Crystal & Space group & System & Functional & Remark & Formation energy [eV] \\
\hline
BeB$_2$C$_2$ & Pmmn & neutral carbon vacancy (site 2 of 3), 40-atom supercell, referenced to the pure elements & r²SCAN & - & 5.0 \\
Mn$_2$TiO$_6$ & P-31m & neutral interstitial oxygen, 27-atom supercell, referenced to the pure elements & LDA & not the ground state; doubtful: it includes the strain energy of another functional's geometry & 2.5 \\